RhIrP4 (Pc, No. 7) by evGW0@r²SCAN -> strong optical absorption onset E_onset at 10 μm⁻¹ 2.075 eV, reflectance (589 nm) 43.38 %, RI at 589 nm 4.798, k at 589 nm 0.528, RI at 193 nm 2.130, k at 193 nm 2.582